First-principles data

When the band of the torsion of OH bonded to Hf (the lower in wavenumber of 2 such; one mode per cell) at the reacting site before the step O-Hf(C5H5)(OH)2* + H2O → O-Hf(OH)3* + CpH (earlier: HfCp(NMe2)3 binds at O-H and loses NMe2 as HNMe2, then H2O replaces the grafted group's NMe2 with OH, releasing HNMe2 (twice)) on α-cristobalite SiO2(101) with 4.9 single silanols per nm² (1.6 nm² cell) is calculated with rev-vdW-DF2 (remark: not checked against measurements; less sure, as it couples to atoms that were held), the infrared intensity per cell for polarization perpendicular to the surface is 38 km/mol.